Formula	Symmetry	Case	Method	Remark	Result
amorphous 1:3:6 indium-gallium-zinc oxide	-	O atom (bonded to 2 Ga and 2 Zn; 2.80 Å from the defect) at an O vacancy holding two H (charge 0; as two H on metals; the missing O was bonded to 1 Ga and 3 Zn; nearest metals Ga at 1.9 Å, Zn at 2.0 Å, Zn at 2.0 Å, Zn at 2.3 Å and Ga at 3.4 Å)	r2SCAN meta-GGA	not checked against measurements; a learned potential made the glass; with the core hole its sign may differ	O 1s XPS binding energy shift (initial-state approximation) referenced to the mean of all O sites in the defect-free film 0.65 eV; initial-state O 1s core-level binding energy shift relative to the same atom in the defect-free structure -0.07 eV
Ga dangling bond (backed by three N) with added OH near the interface of SiO2 on the polar faces of GaN	-	0.7 Å deep in GaN, interface 1, Ga-face (0001) GaN/SiO2	HISS	one site in one model; a metastable level in HSE06; a lower structure may be missing; the passivant also bonds to other atoms; the defect moves or rebonds away from this site; the same calculation in HSE06 missed its lab check	(+1/0) charge transition level above the VBM of GaN 2.14 eV
single copper adatom on suspended monolayer GaSe without defects	-	-	r²SCAN+rVV10	not checked against measurements	out-of-plane migration barrier through the layer, starting at the deepest site 1.01 eV
F_O in low-density a-InGaZnO4 (5.53 g/cm³)	-	on the oxygen site formerly bound to zinc at 1.82 Å, gallium at 1.90 Å and indium at 2.21 and 2.49 Å, Fermi energy at the conduction band edge, with respect to ½F2 and ½O2	r2SCAN meta-GGA	a learned potential made the glass; not checked against measurements; one site in one model	E^f (q = +1) -0.23 eV
the transition state for diffusion of N into the Si-terminated tetragonal MoSi2(112) surface	-	1.2 N atoms/nm², between its most stable site on the surface and that up to 2.15 Å deep	rev-vdW-DF2	-	vibrational wavenumber of N in the frozen host (lower of two modes normal to the path) 287 cm-1; wavenumber ν̃ of the higher of two localised N modes across the path in a static lattice 759 cm-1
Sn–O bond cleavage in the tin silicate cluster model Sn(OH)3–OSi(OH)3 by HF with H3O⁺ in aqueous solution	-	pathway with the new ligand coordinating to the metal first, 3 additional explicit waters, preformed etchant complex at 1 mol/L	PBE0-D3(BJ)/SMD//B3LYP-D4	this method missed its lab check; in ωB97M-V/SMD it lies below a neighboring minimum, so is no barrier from that side; includes the metal's uptake of water; the metal may hold too few waters; forms with a further bridge, which can be much lower, were left out	Gibbs energy ΔG at 25 °C of transition state 2 (2 hydrogen transfers) referenced to infinitely separated reactants -55.7 kJ/mol
cluster of 5 Sb atoms on TiN(111) where the next N layer is replaced in full by NH	-	lowest-energy non-flat-lying structure	r²SCAN+rVV10	an idealized termination	shortest intracluster Sb–Sb distance 2.80 Å; shortest distance to a surface H atom 2.72 Å; net Bader charge of the cluster -0.28 e; net spin magnetisation of the cluster by Hirshfeld partitioning 0.4 Bohr magnetons; metal–support adhesion energy of the whole cluster, with the free cluster held in its adsorbed shape (positive if bound) 1.05 eV
CaF2	#225	Cl-for-F substitution, Δμi = 0 for all elements, relative to the elemental phases	rev-vdW-DF2 with HSE06 band edges	not checked against measurements	E_form (EF at midgap) 3.49 eV; defect charge state q (EF at midgap) 0.00 e
gas-phase EI fragmentation pathway GaCl(OH) + e⁻ → Ga(OH) + Cl⁺ + 2e⁻	-	-	CCSD(T)//ωB97X-D3(BJ)	not checked against measurements	thermodynamic threshold energy at 0 K 14.97 eV
isolated V⁰–Ga⁰ atom pair	-	energetically most favorable electronic state identified	scalar-relativistic r²SCAN	-	ΔE from the lowest to the next-lowest electronic configuration found at R = 0.25 Å 0.62 eV; ΔE from the lowest to the next-lowest electronic configuration found at R = 0.3 Å 0.28 eV; ΔE from the lowest to the next-lowest electronic configuration found at R = 0.35 Å 0.62 eV; ΔE from the lowest to the next-lowest electronic configuration found at R = 0.4 Å 0.24 eV; ΔE from the lowest to the next-lowest electronic configuration found at R = 0.6 Å 0.27 eV; ΔE from the lowest to the next-lowest electronic configuration found at R = 0.7 Å 0.90 eV
P solute atom at the [1-10]-axis Σ3 symmetric tilt CSL boundary on the (112) plane of bcc Mo	-	Mo substitutional site, 1.4 Å off the boundary plane, 1 solute/0.73 nm²	r2SCAN meta-GGA	this method missed its lab check	solute binding energy relative to a substitutional site in bulk Mo, negative if bound -0.47 eV
amorphous In-Ga-Zn oxide (In:Ga:Zn = 1:3:2)	-	O atom (neighbours Zn at 1.90 Å (which has 4 O), Zn at 1.90 Å (5 O), Zn at 1.98 Å (4 O), Ga at 2.26 Å (5 O); 3.98 Å from the defect) with the most spin in its sphere at interstitial H (charge 0; as H on metal; nearest metals Zn at 1.6 Å, In at 2.2 Å, Ga at 2.5 Å, Ga at 3.1 Å and Ga at 3.2 Å)	LAK on r²SCAN geometries	a learned potential made the glass; the structure isn't a minimum in HSE06; this form is never the stable one in HSE06	¹⁷O isotropic hyperfine coupling constant -28.7 MHz; ¹⁷O hyperfine coupling Axx (smallest-magnitude principal value) 0.9 MHz; ¹⁷O HFC tensor principal value of intermediate magnitude 1.3 MHz; ¹⁷O hyperfine coupling Azz (largest-magnitude principal value) -88.2 MHz
CH3CH2CH2C(ads) → CH3CH2CHC(ads) + H(ads) on Si-terminated CoSi2(111)	-	-	optB88-vdW//rev-vdW-DF2	the same calculation in rev-vdW-DF2 missed its lab check	intrinsic activation energy of the surface step, from the adsorbed reactant 0.81 eV
gas-phase reaction SiMe(OMe)3 + H2O → SiMe(OH)(OMe)2 + MeOH	-	-	transition-state theory on r²SCAN-D4//PBE0-D3(BJ)	not checked against measurements; the barrier from the reactants' complex may be much higher	log10 of the pseudo-first-order rate coefficient (s⁻¹) at 200 °C under 100 Pa of the co-reactant -8.3; log10 of the pseudo-first-order rate coefficient (s⁻¹) at 300 °C under 100 Pa of the co-reactant -6.6; log10 of the pseudo-first-order rate coefficient (s⁻¹) at 400 °C under 100 Pa of the co-reactant -5.4
three-coordinate N bonded to three Si atoms in place of a dangling-bond Si near the HfO2/Si(001) boundary	-	0.6 Å into the silicon from its upper (001) interface with HfO2 (interface 1)	HSE06 hybrid DFT	one site in one model; one charge is only metastable; this method missed its lab check	energy of the 0/-1 charge transition level above the valence-band maximum of silicon 1.38 eV; energy of the -1/-2 charge transition level above the valence-band maximum of silicon 1.83 eV
180-degree domain wall lying in the (110) plane of tetragonal BaTiO3	-	out-of-plane-polarized, biaxial in-plane strain ε∥ = -3%	r2SCAN meta-GGA	not checked against measurements	domain wall formation energy (DWE) 52.3 mJ/m²; DW migration barrier (whole wall, one step) 175.6 mJ/m²; polarisation change across the domain wall 120.5 μC/cm2
P21/c monoclinic phase of HfO2 with Si dopants occupying 18.8% of cation sites	-	0 GPa, Hf26Si6O64 quasirandom supercell, single configuration	HSE06 on r²SCAN+rVV10 geometries	not checked against measurements; the monoclinic phase is strongly distorted	calculated band gap (counting any defect levels) 5.42 eV
amorphous Ta2O5 with 4.7 OH per nm²	-	Cl atom (in Cl2HHfO; bonded to Hf; accepting an H bond from O; one of 2 alike) of the adsorbed product of the step O-HfCl3* + H2O → O-HfCl2(OH)* + HCl (earlier: HfCl4 binds at O-H and loses Cl as HCl), coverage 0.79 per nm²	r²SCAN ΔSCF on r²SCAN+rVV10 geometries	its lab check passed, but had no case like this; one small patch, and a learned potential made the glass; the surface is metastable, as it has a lower form; the product may have lower forms	chlorine 2p3/2 ionisation energy referred to the adsorbate-free surface's vacuum level after calibration against a single measured line 203.07 eV
single Ti atom on unsupported 1H-phase TaS2 monolayer with one substitutional O at an upper-face S site	-	as adsorbed, incident from above	rev-vdW-DF2	-	net Bader charge of Ti 1.40 e; Hirshfeld spin moment of Ti 0.00 Bohr magnetons; total magnetization 0 Bohr magnetons; nearest-neighbour Ti–O distance 1.88 Å; nearest-neighbour Ti–S distance 2.27 Å; nearest-neighbour Ti–Ta distance 2.79 Å
gaseous Ta(OH)	-	name: hydroxotantalum	binary-encounter-Bethe (BEB) theory on Hartree-Fock orbitals with an ωB97M-V threshold	not checked against measurements; Hartree-Fock's electronic state may differ from DFT's	σ_max (total electron-impact ionization) 7.76 Å²; incident electron energy at maximum ionization cross section 60 eV
Cl-atom loss on electron ionization of gaseous MoOFCl (products: MoOF⁺ + Cl + 2 e⁻)	-	-	B2GP-PLYP-D3(BJ)//ωB97X-D3(BJ)	not checked against measurements	thermodynamic threshold energy at 0 K 12.78 eV
HfO2 (amorphous, 6.7 surface OH per nm²)	-	surface O atom (bonded to 2 H and Hf; accepting an H bond from O, donating 2 H bonds to O; 1.5 Å below the adsorbate-free surface's top heavy atom) beside reacted hexafluoroacetylacetone (enol) (split into C5HF6O2 (on Hf) and H (on O)), coverage = 0.84/nm2	r²SCAN ΔSCF on r²SCAN+rVV10 geometries	its lab check passed, but had no case like this; one small patch, and a learned potential made the glass; other products may be lower	oxygen 1s ionisation energy referred to the adsorbate-free surface's vacuum level after calibration against a single measured line 537.67 eV; O 1s chemical shift referenced to the substrate's own O 1s line 3.32 eV; initial-state component of the O 1s binding energy shift with respect to the substrate line 1.78 eV; final-state contribution to the O 1s core-level shift relative to the substrate peak 1.54 eV
monoclinic Ga2O3	-	Cu interstitial, +1 charge state, excluding phonon scattering by free carriers, isotropic average	PBEsol (partly with r²SCAN force constants) + T-matrix and Boltzmann transport	the same calculation in r2SCAN missed its lab check on dopants that give free carriers; the defect's scattering is probably a little low	kL (300 K, defect conc. 1e17 cm⁻³) 17.0 W/m-K; κL at 300 K with 1 × 10¹⁸ defects/cm³ 16.9 W/m-K; lattice thermal conductivity at 300 K for a defect concentration of 1 × 10¹⁹ cm⁻³ 16.6 W/m-K; κL at 300 K with 1 × 10²⁰ defects/cm³ 14.2 W/m-K; phonon thermal conductivity at 300 K and a defect density of 1 × 10²¹ cm⁻³ 8.12 W/m-K
EtSH adsorbed on bare hexagonal La2O3(0001)	-	coverage 0.83 per nm², reacted: split into C2H5S (on La) and H (on O), 1 S-H bond opened	ωB97M-V//r²SCAN+rVV10	not checked against measurements; other products may be lower	energy change on reactive adsorption of the gas-phase molecule (negative if exothermic) -1.30 eV